{"formula": "Mg5Se2Te3", "sg": "C2/m, no. 12", "case": "(100) face, 18.3 Å film", "xc": "PBEsol+D3", "VBM depth below vacuum [eV]": 5.15}